Calculated properties

With HSE, we obtain for the La-H pair (La_Zr–H_i) in monoclinic ZrO2 [P21/c] (charge -1, spin 1/2, about C1 symmetry, nucleus: Zr with 7 O at 2.14 to 2.23 Å and 1 H at 2.37 Å, with the most spin) (remark: hardly checked against measurements for such a metal; this charge is never the stable one; much of the isotropic part may be the PAW potential's error; the isotropic part is numerically unsure by about 3 MHz; the orbital term is left out, and may be large; the isotropic part lacks core polarization) an isotropic ⁹¹Zr HFCC of 62.4 MHz.